First-principles data

| crystal | case | functional | remark | result |
|---|---|---|---|---|
| Ru(EtCp)(NC4H4)-exposed amorphous SiO$_2$ (4.1 OH·nm⁻²) carrying O-Ru(EtCp)* from reaction with O-H*, with pyrrole released | reaction Ru(EtCp)* + H2 → RuH(EtCp)* + H* (with that H on an atom that held the fragment), 1.45 nm² of surface per supercell | r2SCAN+rVV10 | one patch of a glass that a learned potential made; the precursor's own reaction is doubtful; the slab has a lower form | length of the new H-O bond in the product 1.04 Å; length of the new Ru-H bond in the product 1.69 Å |
| β-Si3N4(0001) with 6.0 OH and 6.0 NH per nm², carrying the product of O-H* + Ru(dmpd)2 → O-Ru(dmpd)* + Hdmpd | reaction Ru(dmpd)* + H2 → RuH(dmpd)* + H* (with that H on an atom that held the fragment), 1.50 nm² of surface per supercell | r2SCAN+rVV10 | the precursor's own reaction is doubtful; the slab has a lower form | length of the new H-O bond in the product 0.99 Å; length of the new Ru-H bond in the product 1.66 Å |
| disordered RuO$_2$ layer on Ru(0001), with 3.8 OH per nm² (a model of ruthenium's native oxide) | reaction AlMe2(OiPr) → C5H12AlO* + H* (by C-H scission; AlMe2(OiPr) = isopropoxodimethylaluminium), 1.57 nm² of surface per supercell | r2SCAN+rVV10 | one patch of a glass that a learned potential made; other bonds change too; the reference surface relaxed to a lower form | length of the new H-O bond in the product 0.96 Å; length of the new C-O bond in the product 1.45 Å |
| OH-terminated a-MoO$_3$ (4.1 OH/nm²) as a model for molybdenum native oxide | reaction C5H5N* + H2O → C5H5NO + 2 H* at a full inhibitor layer of pyridine (bound by pyridine → C5H4N* + H*; 2.0 per nm²), 1.46 nm² of surface per supercell | r2SCAN+rVV10 | one patch of a glass that a learned potential made | length of the new H-O bond in the product (shortest of 3) 0.97 Å; length of the new H-O bond in the product (longest of 3) 0.98 Å |